## non-crystalline In-Zn oxide of metal composition In:Zn = 1:1, O atom (bonded to 1 In and 3 Zn; 2.86 Å from the defect) at an O vacancy (charge +2; the missing O was bonded to 4 In; nearest metals In at 2.6 Å, In at 2.7 Å, In at 2.7 Å, In at 2.8 Å and Zn at 3.4 Å)
LAK on r2SCAN geometries results
remark: such values missed their lab check; a learned potential made the glass; includes a lasting rearrangement of the glass
¹⁷O quadrupolar coupling constant C_Q: -3.93 MHz

## non-crystalline Ga-Zn oxide of metal composition Ga:Zn = 1:1, O atom (bonded to 2 Ga and 1 Zn; 3.49 Å from the defect) at interstitial H (charge -1; as a hydroxyl; nearest metals Zn at 2.2 Å, Zn at 2.3 Å, Ga at 2.4 Å, Ga at 2.5 Å and Zn at 2.6 Å)
HSE06 on r2SCAN geometries results
remark: such values missed their lab check; a learned potential made the glass; metals trap two of the electrons; includes a lasting rearrangement of the glass; the sign means little, as η is near 1
¹⁷O quadrupolar coupling constant C_Q: 5.05 MHz

## amorphous phase of In-Ga-Zn-O with 1:4:1 cation stoichiometry, O atom (bonded to 1 In and 2 Ga; 2.99 Å from the defect) at an O vacancy (charge 0; the missing O was bonded to 3 Ga and 1 Zn; nearest metals Ga at 1.4 Å, Ga at 1.8 Å, Ga at 2.4 Å, Zn at 2.5 Å and Ga at 3.7 Å)
LAK on r2SCAN geometries results
remark: such values missed their lab check; a learned potential made the glass
¹⁷O quadrupolar coupling constant C_Q: 5.02 MHz

## non-crystalline In-Zn oxide of metal composition In:Zn = 5:1, O atom (bonded to 3 In; to 3 In and 1 Zn without the defect; 3.06 Å from the defect) at interstitial H (charge -1; as H on metal; nearest metals In at 1.9 Å, In at 2.0 Å, Zn at 2.7 Å, In at 2.9 Å and In at 3.5 Å)
HSE06 on r2SCAN geometries results
remark: such values missed their lab check; a learned potential made the glass; usually not the lowest form at this charge; includes a lasting rearrangement of the glass
¹⁷O quadrupolar coupling constant C_Q: 5.80 MHz

## non-crystalline In-Zn oxide of metal composition In:Zn = 2:1, O atom (bonded to 4 In; 3.12 Å from the defect) at an O vacancy (charge 0; the missing O was bonded to 3 In and 1 Zn; nearest metals In at 1.2 Å, In at 2.2 Å, In at 2.4 Å, Zn at 2.6 Å and In at 3.6 Å)
LAK on r2SCAN geometries results
remark: such values missed their lab check; a learned potential made the glass; it may ionize in a larger cell
¹⁷O quadrupolar coupling constant C_Q: 2.43 MHz

## amorphous phase of In-Ga-Zn-O with 10:1:1 cation stoichiometry, O atom (bonded to 4 In; 2.74 Å from the defect) at an O vacancy (charge 0; the missing O was bonded to 4 In; nearest metals In at 1.4 Å, In at 2.1 Å, In at 2.2 Å, In at 2.5 Å and In at 3.8 Å)
HSE06 on r2SCAN geometries results
remark: such values missed their lab check; a learned potential made the glass; it may ionize in a larger cell
¹⁷O quadrupolar coupling constant C_Q: 1.06 MHz

## amorphous phase of In-Ga-Zn-O with 1:1:2 cation stoichiometry, O atom (bonded to 2 In and 2 Zn; 2.79 Å from the defect) at an O vacancy (charge 0; the missing O was bonded to 1 In, 1 Ga and 2 Zn; nearest metals Ga at 1.6 Å, In at 1.6 Å, Zn at 2.7 Å, Zn at 2.9 Å and Ga at 3.1 Å)
r2SCAN results
remark: such values missed their lab check; a learned potential made the glass
¹⁷O quadrupolar coupling constant C_Q: 1.68 MHz
asymmetry η_Q of the quadrupole coupling tensor: 0.20

## amorphous In-Ga oxide (In:Ga = 1:5), O atom (bonded to 3 Ga; 3.80 Å from the defect) at an O vacancy (charge 0; the missing O was bonded to 1 In and 2 Ga; nearest metals Ga at 1.6 Å, Ga at 2.1 Å, In at 2.2 Å, Ga at 3.0 Å and Ga at 3.3 Å)
r2SCAN results
remark: such values missed their lab check; a learned potential made the glass
¹⁷O quadrupolar coupling constant C_Q: 4.82 MHz
asymmetry η_Q of the quadrupole coupling tensor: 0.56

## amorphous In-Ga-Zn oxide (In:Ga:Zn = 2:3:1), O atom (bonded to 1 In and 2 Ga at 1.84 to 2.25 Å), defect-free, quenched sample 7
r2SCAN with semicore states results
remark: such values missed their lab check; a learned potential made the glass; the sign means little, as η is near 1
¹⁷O quadrupolar coupling constant C_Q: -5.47 MHz

## amorphous phase of In-Ga-Zn-O with 4:1:1 cation stoichiometry, O atom (bonded to 1 In and 2 Ga; to 2 In and 2 Ga without the defect; 3.42 Å from the defect) at interstitial H (charge -1; as a hydroxyl; nearest metals Zn at 2.4 Å, In at 2.6 Å, In at 2.7 Å, In at 3.0 Å and In at 3.3 Å)
r2SCAN results
remark: such values missed their lab check; a learned potential made the glass; metals trap two of the electrons, and in HSE06 such forms are almost never as stable as charge +1; includes a lasting rearrangement of the glass
¹⁷O quadrupolar coupling constant C_Q: 3.58 MHz
asymmetry η_Q of the quadrupole coupling tensor: 0.84

## amorphous phase of In-Ga-Zn-O with 5:1:6 cation stoichiometry, O atom (bonded to 1 In and 3 Zn at 1.95 to 2.09 Å), melt-quench model no. 7, without defects
LAK on r2SCAN geometries results
remark: such values missed their lab check; a learned potential made the glass
¹⁷O quadrupolar coupling constant C_Q: 1.70 MHz

## non-crystalline Ga-Zn oxide of metal composition Ga:Zn = 5:1, O atom (bonded to 3 Ga; 3.41 Å from the defect) at an O vacancy (charge +2; the missing O was bonded to 3 Ga; nearest metals Ga at 1.5 Å, Ga at 2.0 Å, Ga at 2.8 Å, Ga at 3.0 Å and Ga at 3.4 Å)
r2SCAN results
remark: such values missed their lab check; a learned potential made the glass; the sign means little, as η is near 1
¹⁷O quadrupolar coupling constant C_Q: 3.89 MHz
asymmetry η_Q of the quadrupole coupling tensor: 0.96

## non-crystalline Ga-Zn oxide of metal composition Ga:Zn = 1:5, O atom (bonded to 4 Zn; 3.88 Å from the defect) at interstitial H (charge -1; as a hydroxyl; nearest metals Zn at 2.4 Å, Ga at 2.4 Å, Zn at 2.5 Å, Zn at 2.7 Å and Zn at 2.7 Å)
r2SCAN results
remark: such values missed their lab check; a learned potential made the glass; metals trap two of the electrons, and in HSE06 such forms are almost never as stable as charge +1; includes a lasting rearrangement of the glass
¹⁷O quadrupolar coupling constant C_Q: 1.61 MHz
asymmetry η_Q of the quadrupole coupling tensor: 0.64

## amorphous phase of In-Ga-Zn-O with 1:3:6 cation stoichiometry, O atom (bonded to 1 Ga and 3 Zn; 3.28 Å from the defect) at an O vacancy holding one H (charge -1; as H on metal; the missing O was bonded to 2 Ga and 2 Zn; nearest metals Zn at 1.8 Å, Zn at 2.2 Å, Ga at 2.7 Å, Ga at 3.1 Å and Ga at 3.4 Å)
HSE06 on r2SCAN geometries results
remark: such values missed their lab check; a learned potential made the glass; it may ionize in a larger cell; metals trap two of the electrons, and in HSE06 such forms are almost never as stable as charge +1
¹⁷O quadrupolar coupling constant C_Q: 3.56 MHz

## non-crystalline In-Ga oxide of metal composition In:Ga = 3:1, O atom (bonded to 3 In; 2.72 Å from the defect) at interstitial H (charge -1; as H on metal; nearest metals In at 1.9 Å, In at 1.9 Å, In at 2.4 Å, In at 3.1 Å and In at 3.2 Å)
HSE06 on r2SCAN geometries results
remark: such values missed their lab check; a learned potential made the glass; usually not the lowest form at this charge
¹⁷O quadrupolar coupling constant C_Q: 6.44 MHz

## amorphous In-Ga-Zn oxide (In:Ga:Zn = 2:1:3), O atom (bonded to 1 In, 1 Ga and 1 Zn; 3.04 Å from the defect) at an O vacancy holding two H (charge +2; as one H on metal and a hydroxyl; the missing O was bonded to 1 Ga and 3 Zn; nearest metals Zn at 1.9 Å, Zn at 2.0 Å, Zn at 2.3 Å, Ga at 3.1 Å and Zn at 3.4 Å)
r2SCAN results
remark: such values missed their lab check; a learned potential made the glass
¹⁷O quadrupolar coupling constant C_Q: 5.60 MHz
asymmetry η_Q of the quadrupole coupling tensor: 0.20

## a-Ga2O3, O atom (neighbours Ga at 1.88 Å (which has 4 O), Ga at 1.91 Å (4 O), Ga at 2.20 Å (5 O), Ga at 2.20 Å (6 O); 3.96 Å from the defect) at an O vacancy holding one H (charge +1; as H on metal; the missing O was bonded to 3 Ga; nearest metals Ga at 1.8 Å, Ga at 2.1 Å, Ga at 2.4 Å, Ga at 3.2 Å and Ga at 3.5 Å)
r2SCAN results
remark: such values missed their lab check; a learned potential made the glass
¹⁷O quadrupolar coupling constant C_Q: -4.80 MHz
asymmetry η_Q of the quadrupole coupling tensor: 0.34

## amorphous phase of In-Ga-Zn-O with 3:1:2 cation stoichiometry, O atom (of a hydroxyl; neighbours In at 2.25 Å (which has 5 O), In at 2.27 Å (5 O), In at 2.51 Å (7 O); H at 0.979 Å; 0.98 Å from the defect) at interstitial H (charge +1; as a hydroxyl; nearest metals Zn at 2.5 Å, In at 2.5 Å, In at 2.8 Å, In at 2.9 Å and Ga at 2.9 Å)
r2SCAN results
remark: such values missed their lab check; a learned potential made the glass
¹⁷O quadrupolar coupling constant C_Q: -5.40 MHz
asymmetry η_Q of the quadrupole coupling tensor: 0.26

## amorphous phase of In-Ga-Zn-O with 1:2:1 cation stoichiometry, O atom (bonded to 2 In and 1 Ga at 1.84 to 2.13 Å), melt-quench model no. 6, without defects
r2SCAN with semicore states results
remark: such values missed their lab check; a learned potential made the glass
¹⁷O quadrupolar coupling constant C_Q: 5.89 MHz

## amorphous Ga-Zn oxide (Ga:Zn = 2:1), O atom (bonded to 2 Ga and 1 Zn; 2.62 Å from the defect) at interstitial H (charge -1; as a hydroxyl; nearest metals Ga at 2.4 Å, Zn at 2.7 Å, Ga at 2.8 Å, Ga at 3.0 Å and Ga at 3.0 Å)
HSE06 on r2SCAN geometries results
remark: such values missed their lab check; a learned potential made the glass; metals trap two of the electrons
¹⁷O quadrupolar coupling constant C_Q: 5.61 MHz

## amorphous In-Zn oxide (In:Zn = 1:5), O atom (bonded to 1 In and 3 Zn; 3.98 Å from the defect) at interstitial H (charge -1; as H on metal; nearest metals Zn at 1.6 Å, Zn at 1.8 Å, Zn at 2.2 Å, Zn at 3.3 Å and Zn at 3.3 Å)
r2SCAN results
remark: such values missed their lab check; a learned potential made the glass; usually not the lowest form at this charge; includes a lasting rearrangement of the glass
¹⁷O quadrupolar coupling constant C_Q: -1.98 MHz
asymmetry η_Q of the quadrupole coupling tensor: 0.67

## a-InGaZnO4 at a low density of 5.53 g/cm³, O atom (bonded to 1 In, 1 Ga and 1 Zn; 3.21 Å from the defect) at interstitial H (charge +1; as a hydroxyl; nearest metals Ga at 2.3 Å, Zn at 2.3 Å, Zn at 2.7 Å, Ga at 2.8 Å and In at 3.0 Å)
r2SCAN results
remark: such values missed their lab check; a learned potential made the glass
¹⁷O quadrupolar coupling constant C_Q: -3.94 MHz
asymmetry η_Q of the quadrupole coupling tensor: 0.75

## amorphous In-Ga oxide (In:Ga = 2:1), O atom (bonded to 3 In and 1 Ga; to 2 In and 1 Ga without the defect; 2.65 Å from the defect) at an O vacancy holding one H (charge -1; as H on metal; the missing O was bonded to 1 In and 2 Ga; nearest metals In at 1.7 Å, Ga at 1.9 Å, Ga at 2.4 Å, In at 3.2 Å and Ga at 3.4 Å)
r2SCAN results
remark: such values missed their lab check; a learned potential made the glass; it may ionize in a larger cell; metals trap two of the electrons, and in HSE06 such forms are almost never as stable as charge +1
¹⁷O quadrupolar coupling constant C_Q: 2.81 MHz
asymmetry η_Q of the quadrupole coupling tensor: 0.52

## a-In2O3, O atom (bonded to 4 In; 3.44 Å from the defect) at interstitial H (charge -1; as H on metal; nearest metals In at 2.0 Å, In at 2.1 Å, In at 2.4 Å, In at 2.8 Å and In at 3.3 Å)
HSE06 on r2SCAN geometries results
remark: such values missed their lab check; a learned potential made the glass; usually not the lowest form at this charge
¹⁷O quadrupolar coupling constant C_Q: -2.16 MHz

## amorphous In-Zn oxide (In:Zn = 1:2), O atom (bonded to 4 Zn at 1.95 to 2.10 Å), defect-free, quenched sample 6
r2SCAN with semicore states results
remark: such values missed their lab check; a learned potential made the glass
¹⁷O quadrupolar coupling constant C_Q: 1.97 MHz

## amorphous phase of In-Ga-Zn-O with 3:1:1 cation stoichiometry, O atom (bonded to 2 In and 2 Zn; 2.75 Å from the defect) at interstitial H (charge +1; as a hydroxyl; nearest metals In at 2.5 Å, Ga at 2.6 Å, In at 2.7 Å, In at 2.7 Å and In at 2.7 Å)
r2SCAN results
remark: such values missed their lab check; a learned potential made the glass
¹⁷O quadrupolar coupling constant C_Q: 2.94 MHz
asymmetry η_Q of the quadrupole coupling tensor: 0.50

## amorphous phase of In-Ga-Zn-O with 2:1:1 cation stoichiometry, O atom (bonded to 1 In, 1 Ga and 1 Zn at 1.83 to 2.19 Å), melt-quench model no. 8, without defects
LAK on r2SCAN geometries results
remark: such values missed their lab check; a learned potential made the glass; the sign means little, as η is near 1
¹⁷O quadrupolar coupling constant C_Q: 3.21 MHz

## non-crystalline Ga-Zn oxide of metal composition Ga:Zn = 1:2, O atom (bonded to 2 Ga and 1 Zn; 3.07 Å from the defect) at an O vacancy holding one H (charge +1; as H on metal; the missing O was bonded to 1 Ga and 2 Zn; nearest metals Ga at 1.8 Å, Zn at 1.9 Å, Zn at 2.6 Å, Zn at 3.4 Å and Ga at 3.4 Å)
r2SCAN results
remark: such values missed their lab check; a learned potential made the glass
¹⁷O quadrupolar coupling constant C_Q: 4.55 MHz
asymmetry η_Q of the quadrupole coupling tensor: 0.59

## non-crystalline In-Ga oxide of metal composition In:Ga = 1:1, O atom (bonded to 1 In and 2 Ga at 1.85 to 2.15 Å), melt-quench model no. 6, without defects
LAK on r2SCAN geometries results
remark: such values missed their lab check; a learned potential made the glass
¹⁷O quadrupolar coupling constant C_Q: 4.67 MHz

## amorphous phase of In-Ga-Zn-O with 1:1:4 cation stoichiometry, O atom (bonded to 1 In, 1 Ga and 1 Zn; 3.05 Å from the defect) at interstitial H (charge -1; as H on metal; nearest metals In at 1.8 Å, In at 2.1 Å, Zn at 2.2 Å, Zn at 2.4 Å and Zn at 3.2 Å)
r2SCAN results
remark: such values missed their lab check; a learned potential made the glass; usually not the lowest form at this charge
¹⁷O quadrupolar coupling constant C_Q: 5.10 MHz
asymmetry η_Q of the quadrupole coupling tensor: 0.47

## non-crystalline In-Ga oxide of metal composition In:Ga = 1:2, O atom (bonded to 2 In and 1 Ga at 1.78 to 2.22 Å), melt-quench model no. 8, without defects
LAK on r2SCAN geometries results
remark: such values missed their lab check; a learned potential made the glass
¹⁷O quadrupolar coupling constant C_Q: 5.32 MHz

## amorphous phase of In-Ga-Zn-O with 3:2:1 cation stoichiometry, O atom (bonded to 2 In and 1 Ga; 3.57 Å from the defect) at interstitial H (charge -1; as H on metal; nearest metals Ga at 1.6 Å, Ga at 2.9 Å, In at 3.0 Å, Zn at 3.5 Å and Ga at 3.5 Å)
LAK on r2SCAN geometries results
remark: such values missed their lab check; a learned potential made the glass; usually not the lowest form at this charge
¹⁷O quadrupolar coupling constant C_Q: 4.03 MHz